Simulation summary

formula & symmetry & case & functional & remark & work function [eV] \\
\hline
TiNi3 & I4/mmm & (100) surface, 5.3 Å film & DFT-r2SCAN & - & 4.36 \\
As$_2$Te$_3$ (arsenic tritelluride) & - & Cl$_\text{Te}$ defect (3-fold site) in a sheet, 8.33% Cl-doped & DFT-HSE06 & doubtful & 4.47 \\
InBiO$_2$ & P6$_3$/mmc, no. 194 & (10$\bar{1}$0)-oriented surface, thickness t = 14.5 Å & HISS & - & 4.08 \\
NbW3S8 & Pm & sheet, 1 layer & v2-sregTM & - & 5.85 \\
Mg$_3$Ru$_2$PtSn$_3$ & P$\bar{6}$2m, no. 189 & (10$\bar{1}$0)-oriented surface, thickness t = 19.4 Å & HSE03 & - & 4.16 \\
Ti2InN & - & (11-20) film, about 9 Å thick (on the ordered crystal's own axes), with Sc for the outermost In & DFT-PBEsol & - & 3.25 \\
Ti$_2$ZnAl & P4/mmm, no. 123 & (110)-oriented surface, thickness t = 5.9 Å & DFT-HSE06 & - & 3.84 \\
Pt$_6$Cu$_5$Al & Cmmm, no. 65 & (010)-oriented surface, thickness t = 5.9 Å & DFT-HSE06 & - & 4.99 \\
Fe3Ga2 & R-3m & (10-11) surface, 10.1 Å film & DFT-HSE06 & doubtful & 4.28 \\
Zr6CuAs2 & P-62m & (10-10) surface, 19.2 Å film & DFT-HSE06 & - & 3.59 \\
Pt$_5$Ni & Cmmm, no. 65 & (010)-oriented surface, thickness t = 11.6 Å & DFT-r2SCAN & doubtful & 5.60 \\
TiRu3P2 & Pmc21 & (010) surface, 13.6 Å film & r2SCAN+D3(BJ) & - & 3.98 \\